cubic Ba$_2$TiPtO$_6$ (Fm$\bar{3}$m) / GGA-PBEsol / modulus of rigidity (Hill average): 96.42 GPa / Hill-averaged Young's modulus: 245.8 GPa / elastic tensor component C$_{11}$: 313.5 GPa / elastic tensor component C$_{12}$: 115.6 GPa / elastic tensor component C$_{44}$: 94.75 GPa
rhombohedral ordered Mg$_{0.5}$Cd$_{0.5}$S (R3m) / r2SCAN meta-GGA / computed energy gap: 2.42 eV
rhombohedral ordered In$_{0.25}$Ga$_{0.5}$Al$_{0.25}$As (R3m), in the unit cell of InGa$_2$AlP$_4$ / GGA-PBEsol / computed minimum direct band gap: 0.796 eV
CaTi2Ir3 (P4/mmm) / SevenNet-0 (machine-learned potential) / modulus of rigidity (Hill average): 31.77 GPa / Hill-averaged Young's modulus: 88.70 GPa / elastic tensor component C$_{11}$: 174.2 GPa / elastic tensor component C$_{12}$: 127.8 GPa / elastic tensor component C$_{13}$: 114.1 GPa / elastic tensor component C$_{33}$: 221.9 GPa
monoclinic SnSi$_4$Ge$_2$C (Pm) / optPBE-vdW / volume: 20.2 Å³ per atom
orthorhombic MgTi$_2$Pt$_2$ (Immm), in the unit cell of MgSc$_2$Pt$_2$ / GGA-PBEsol / magnetic moment: 0.14 μB/atom
tetragonal Sr$_2$FeO$_2$F$_2$ (I4/mmm), -3.6% axial strain in the [110] direction / HSE06 hybrid DFT (remark: doubtful) / computed energy gap: 1.71 eV
tetragonal BaZrO$_3$ (I4/mcm), +3% (001) biaxial strain, out-of-plane dimension fixed / rVV10 / energy difference ΔE with respect to the unstrained lattice: 27.83 meV/atom / average in-plane normal stress (+ tensile, − compressive): 9.339 GPa
hexagonal Mg$_3$BN$_3$ (P6$_3$/mmc), +0.75% biaxial strain parallel to (0001) / r2SCAN meta-GGA / computed minimum direct band gap: 1.741 eV
cubic RbTaF$_6$ (Fm$\bar{3}$m), +1% axial strain in the [001] direction / GGA-PBEsol (remark: without LO-TO splitting) / ω$_{max}$(Γ): 679 cm-1
Ca2AsH (P-3m1) / GGA-PBEsol (remark: doubtful) / directionally averaged hole effective mass (harmonic mean): 0.818 m₀
orthorhombic CaAg$_4$P$_2$ (Cmmm), at p = 2.5 GPa / rev-vdW-DF2 / DOS near E$_F$ (about ±0.2 eV): 0.253 states/eV per atom